Calculated properties

## WV [Cmmm]
r2SCAN+rVV10 results
ρ: 13.46 g/cm^3
E_coh: 6.73 eV per atom
DOS at EF: 0.92 per eV per atom

## layered VLiO2 [R-3m]
r2SCAN+U results
ρ: 4.17 g/cm^3
energy above the lowest-energy combination of other phases: -46 meV/atom
measured: density = 4.4 g/cm³

## RhRuP [Pnma]
r²SCAN results
ρ: 9.80 g/cm^3
energy above the lowest-energy combination of other phases: 88 meV/atom
E_coh: 5.61 eV per atom
DOS at EF: 0.49 per eV per atom

## MnLaSi [P4/nmm]
r²SCAN results
ρ: 5.54 g/cm^3
energy above the lowest-energy combination of other phases: -43 meV/atom
E_coh: 4.55 eV per atom

## Cs4Sn2O2F10 [C2/m]
r2SCAN+rVV10 results
ρ: 4.21 g/cm^3
energy above the lowest-energy combination of other phases: 90 meV/atom
E_coh: 4.08 eV per atom

## AcNaTe2 [Fm-3m]
r2SCAN+rVV10 results
ρ: 6.58 g/cm^3
energy above the lowest-energy combination of other phases: 132 meV/atom
E_coh: 4.01 eV per atom

## BiPb2TlO4 [Cmm2]
r2SCAN+rVV10 results
ρ: 9.31 g/cm^3
E_coh: 3.99 eV per atom

## 1T-Gd2CCl2 [P-3m1]
r2SCAN+rVV10 results
ρ: 5.88 g/cm^3
energy above the lowest-energy combination of other phases: 13 meV/atom
E_coh: 5.55 eV per atom

## La2SeBr2 [R-3m]
r2SCAN+rVV10 results
ρ: 5.41 g/cm^3
energy above the lowest-energy combination of other phases: -6 meV/atom
E_coh: 4.99 eV per atom
DOS at EF: 0.41 per eV per atom

## LaAlH6 [R-3m]
r²SCAN results
ρ: 3.69 g/cm^3
energy above the lowest-energy combination of other phases: -52 meV/atom
E_coh: 3.12 eV per atom

## AlGaCu2Se4 [I-4]
r2SCAN+rVV10 results
ρ: 5.23 g/cm^3
energy above the lowest-energy combination of other phases: 1 meV/atom
E_coh: 3.88 eV per atom

## Nb2K2Rb6O9 [P-1]
LDA results
ρ: 3.94 g/cm^3

## Li2HfF6 [P-31m]
r²SCAN results
ρ: 5.21 g/cm^3
energy above the lowest-energy combination of other phases: -15 meV/atom
E_coh: 5.36 eV per atom

## ZnMgSr2F8 [Cm]
r2SCAN+rVV10 results
ρ: 4.35 g/cm^3
energy above the lowest-energy combination of other phases: 16 meV/atom
E_coh: 4.96 eV per atom

## Ruddlesden–Popper Ta2SrK2O7
r²SCAN results
ρ: 6.16 g/cm^3
energy above the lowest-energy combination of other phases: -44 meV/atom
E_coh: 6.26 eV per atom

## K2Pd3Ga [P63/mmc]
r²SCAN results
ρ: 6.37 g/cm^3
E_coh: 3.03 eV per atom
DOS at EF: 0.24 per eV per atom